Simulation summary

Cs2PdH2 (I4/mmm) was studied in optB86b-vdW, where its theoretical lowest direct bandgap equals 1.377 eV.
Within r2SCAN0, BiCuSeO (P4/nmm) is found to have a theoretical lowest direct bandgap of 2.315 eV.